Calculations on the gas-phase dissociative ionization e⁻ + SnCl4(OH2) → SnCl4⁺ + H2O + 2 e⁻ with PBE0-D3(BJ)//ωB97X-D3(BJ) (remark: not checked against measurements) yield a thermodynamic threshold (T = 0 K) of 11.32 eV.

Calculations on the gas-phase dissociative ionization e⁻ + InMeF(dmp) → InMe(dmp)⁺ + F + 2 e⁻ (dmp: 3-dimethylaminopropyl) with ωB97M-V//ωB97X-D3(BJ) (remark: not checked against measurements) yield a thermodynamic threshold (T = 0 K) of 10.38 eV.

With CCSD(T)//ωB97X-D3(BJ), we obtain for the gas-phase reaction e + InBr₃(C₂H₄) → C₂H₄⁺ + InBr₃ + 2e (remark: not checked against measurements) a thermodynamic threshold (T = 0 K) of 10.97 eV.

With ωB97M-V//ωB97X-D3(BJ), we obtain for the gas-phase dissociative electron attachment e⁻ + dmp → (CH3)2NCH2CH2⁻ + CH2 (parent molecule: 3-dimethylaminopropyl radical) (remark: not checked against measurements) a thermodynamic threshold (T = 0 K) of 4.00 eV.

With r2SCAN-D4//ωB97X-D3(BJ), we obtain for the gas-phase dissociative ionization e⁻ + CoCp(CO)2 → Co(CO)2 + Cp⁺ + 2 e⁻ (remark: not checked against measurements) a thermodynamic threshold (T = 0 K) of 11.97 eV.

Calculations on the gas-phase dissociative ionization e⁻ + SnH2Br2 → SnHBr2⁺ + H + 2 e⁻ with ωB97M-V//ωB97X-D3(BJ) (remark: not checked against measurements) yield a thermodynamic threshold (T = 0 K) of 10.94 eV.

Calculations on the YCl⁻ + O dissociation channel of electron attachment to an isolated YOCl molecule with CCSD(T)//ωB97X-D3(BJ) (remark: not checked against measurements) yield a thermodynamic threshold (T = 0 K) of 5.93 eV.

Calculations on the gas-phase ion-pair formation e⁻ + YCl3(SMe2) → YCl3⁻ + Me2S⁺ + e⁻ with PBE0-D3(BJ)//ωB97X-D3(BJ) (remark: not checked against measurements) yield a thermodynamic threshold (T = 0 K) of 8.20 eV.